Compound & Symmetry & Case & Theory & Result \\
\hline
CaFe3O(PO4)3 & P21/m & - & r²SCAN+U & vibrational free energy (50 K) 88 meV/atom; vibrational free energy (100 K) 86 meV/atom; vibrational free energy (200 K) 79 meV/atom; vibrational free energy (298 K) 65 meV/atom; vibrational free energy (600 K) -9 meV/atom; vibrational free energy (1000 K) -160 meV/atom \\
spinel MgRh2O4 & Fd-3m & at 600 K & r2SCAN & frequency below which heat is carried in 100 nm grains (50%) 107 cm-1; frequency below which heat is carried in 100 nm grains (90%) 222 cm-1 \\